We ran HSE06 ΔSCF on r²SCAN+rVV10 geometries on a surface Hf atom (bonded to 6 O, and to Br of the adsorbate; 1.7 Å below the adsorbate-free surface's top heavy atom; one of 2 alike) beside the adsorbed product of the step O-H* + HfBr4 → O-HfBr3* + HBr on hydroxylated monoclinic HfO<sub>2</sub>(-111) surface (2.3 terminal OH/nm², 2.3 bridging OH/nm²) (coverage 0.76 per nm²) (remark: its lab check passed, but had no case like this; its calibration, in a metal, may not carry over; the product may have lower forms; less sure for a transition metal in a compound) and found that its Hf 4f7/2 XPS peak position on a binding-energy scale zeroed at the adsorbate-free surface's vacuum level and calibrated with one measured line is 21.42 eV.